crystal	space group	system	functional	remark	result	expt.
MoCo5RhGa	Pmmm	-	PBEsol+SOC	doubtful: it includes the strain energy of another functional's geometry	energy of mixing from MoRh6Ga and MoCo6Ga in the P4/mmm structure 40.60 meV/atom	-
WAl5	R32	under uniaxial strain of +2.4% in the [1-100] direction	EAM (force field)	doubtful: it relaxed to a cell whose proportions differ from the given one's by over 8%; without LO-TO splitting	highest zone-center phonon 272 cm⁻¹	-
Sr2BeN2	I4/mmm	-	GGA-PBEsol	-	lowest optical phonon at the zone centre (negative if imaginary) 108.8 cm⁻¹; mean lattice thermal conductivity at 300 K 7.705 W/(m K); lattice thermal conductivity across the c axis at 300 K 7.854 W/(m K); lattice thermal conductivity along the c axis at 300 K 7.408 W/(m K); mean lattice thermal conductivity at 300 K with a single isotope of each element 7.728 W/(m K)	-
In2AlGaS6	P1	-	r²SCAN	-	static dielectric constant 9.3	-
SnPbC2Si8	P1	-	HSE	-	formation energy 0.36 eV per atom	-
Al2PAs	P-4m2	-3% biaxial strain in the (110) plane	HSE	-	computed smallest direct gap 1.884 eV	-
Ga5Al2SbAs6	R3m	-	DFT-LDA	doubtful: it includes the strain energy of another functional's geometry	formation energy -0.31 eV per atom	-
Zn4CdS3Te2	P1	-	DD-r2SCANH+SOC	-	computed band gap 2.58 eV	-
BaS2	I4/mcm	-	r²SCAN	-	lattice constant a 6.363 Å; lattice constant c 8.207 Å; density 4.027 g/cm³; mean distance to the nearest neighbour 2.494 Å; shortest distance from S to its first shell of neighbours 2.105 Å; longest distance from S to its first shell of neighbours 2.105 Å	BaS2 (YbS2 type, C2/c): density = 3.84 g/cm³ (single crystal, X-ray density, X-ray diffraction)
Ni2InF8	C2/m	-	r2SCAN+rVV10	not the ground state; without LO-TO splitting	highest zone-center phonon 617 cm⁻¹	-
fluorite-type NiSi2	-	biaxially strained by +2.4% in the (111) plane	r²SCAN	-	lattice constant a 5.443 Å; density 4.735 g/cm³; mean distance to the nearest neighbour 2.324 Å; shortest distance from Si to its first shell of neighbours 2.324 Å; longest distance from Si to its first shell of neighbours 2.368 Å; strain normal to the (111) plane -1.523 %	unstrained NiSi2 (cubic, Fm-3m): a = 5.406 Å, density = 4.83 g/cm³ (298 K)
NaLi2VS2Se2	Cmm2	-	r²SCAN	doubtful	hole mass (harmonic mean over directions) 2.865 m_e	-
Ti2HgI4	C2/m	-	r²SCAN	-	formation energy -0.81 eV per atom	-
PbGe5	Cm	-	SOGGA	-	density of states within about 0.4 eV of the Fermi level 0.144 states/eV per atom	-
HfMnRuRh	F-43m	-	GGA-PBEsol	-	bulk modulus 202 GPa	-
CaInVF6	P312	under uniaxial strain of -2.25% in the [0001] direction	r²SCAN	without LO-TO splitting	highest zone-center phonon 501 cm⁻¹	-
K5H4Cl	Immm	-	r²SCAN	-	lattice constant a 4.090 Å; lattice constant b 5.934 Å; lattice constant c 20.57 Å; density 1.563 g/cm³; mean distance to the nearest neighbour 2.843 Å	-
rocksalt BaO	-	biaxially strained by +0.5% in the (110) plane	rigid-ion Morse (force field)	-	energy relative to the unstrained cell 0.327 meV/atom; mean in-plane stress, positive in tension 0.500 GPa	-
TiZrGe	P4/nmm	-	PET-OMat-S (machine-learned potential)	-	formation energy -0.45 eV per atom	-
Sr2Pt2InSi	P4mm	-	vdW-DF2	-	formation energy -0.69 eV per atom	-
Y3GaO6	Cmc21	-	SevenNet-l3i5 (machine-learned potential)	-	lowest optical phonon at the zone centre (negative if imaginary) 87.04 cm⁻¹	-
Pt3Pd	I4/mmm	-	r²SCAN	-	density of states within about 0.2 eV of the Fermi level 1.736 states/eV per atom; mean Fermi velocity 3.177 10⁵ m/s	-
RbReCl6	R-3	-	r²SCAN	without LO-TO splitting	highest zone-center phonon 372 cm⁻¹	-
ordered W0.5Mo0.5S2	P-6m2	biaxially strained by +3% in the (0001) plane	r2SCAN+D3(BJ)	-	volume 18.8 Å³ per atom	-